[revPBE+D3] ordered Zn0.5Hg0.5S (P-4m2) (remark: doubtful: it includes the strain energy of another functional's geometry): mixing enthalpy with respect to F-43m HgS and F-43m ZnS = 15.80 meV per atom